crystal; system; method; surface energy σ [J/m^2]
half-Heusler BiNiZr (110) surface; slab thickness = 4.4 Å; DFT-r2SCAN; 1.10